Task: estimate the r2SCAN+rVV10 result for a surface Ge atom (bonded to 3 Ge, and to Hf of the adsorbate; 0.5 Å below the adsorbate-free surface's top heavy atom) beside intact adsorbed HfI4 on bare (100)-oriented germanium surface with asymmetric dimers in a primitive (2×2) pattern (coverage 0.78 per nm²).
Answer: shortest bond length Ge-Ge 2.44 Å, longest bond length Ge-Ge 2.60 Å and bond length Ge-Hf (to the adsorbate) 2.65 Å